First-principles data

crystal	space group	system	method	result
WSi₂	I4/mmm	Cd_{W} center	r²SCAN	Bader charge of Cd 0.25 e; magnetic moment of Cd 0 μB; relaxation volume 9.3 Å³; shortest Cd-Si distance 2.71 Å; shortest Cd-W distance 3.21 Å
Ta	Im-3m	vacancy-mediated Cd diffusion, on Ta's site, paired with a vacancy of Ta	r²SCAN	Bader charge of Cd (at the transition state) -0.80 e; magnetic moment of Cd (at the transition state) 0 μB; relaxation volume (at the transition state) -5.8 Å³; shortest Cd-Ta distance (at the transition state) 2.87 Å
TiC	Fm-3m	vacancy-mediated Cd diffusion, on Ti's site, paired with a vacancy of Ti	r²SCAN	Bader charge of Cd (in the lowest state) 0.49 e; magnetic moment of Cd (in the lowest state) 0 μB; relaxation volume (in the lowest state) 3.8 Å³; shortest Cd-C distance (in the lowest state) 2.23 Å